Compound	Symmetry	Case	Method	Calculated band gap [eV]	observed
tetragonal InCu2PSe4	I-42m	-	r2SCANh	0.7	-
Ba2CaSr3F6	C2/m	-	r2SCAN+SOC	0.0	-
ceria (CeO2)	Fm-3m	-	DFT (LDA)	1.9	band gap = 3.2 eV (cubic)
thortveitite-type yttrium disilicate	-	-0.75% biaxial strain parallel to (100)	rVV10	4.6	-
trigonal ordered Ge0.4375Si0.5625	P3m1	-	DFT-HSE06	0.9	-
tetragonal K2SeI4	I4/mmm	-	DFT-HSE06	2.2	-
cubic intermetallic TiRhCuAl	F-43m	-	DFT-HSE06	0.0	-
tetragonal YMnRuSi2 (yttrium manganese ruthenium silicide)	I-4m2	-	PBEsol+SOC	0.0	-
MgLaZn2In	I-4m2	-	DFT-HSE06	0.0	-
ScGaAl2N4	Cmmm	-1.5% uniaxial strain along [100]	optB88-vdW	2.2	-
Al6GaN3As4	R3m	-	HISS+SOC	0.0	-
orthorhombic ordered Mg0.75Hg0.25O	Cmmm	-	DFT-HSE06	2.1	-
1T-ZrS2	P-3m1	-	TASK	1.6	band gap = 1.68 eV (1T)
Ba2MgAu	P3m1	-	WC	0.0	-
monoclinic titanium(IV) nitride (Ti3N4)	C2/m	-	DFT-HSE06	1.1	Ti3N4 (phase not stated): optical gap = 0.93 eV
trigonal CaAg2S2 (calcium silver sulfide)	P-3m1	-	DFT (LDA)	0.7	-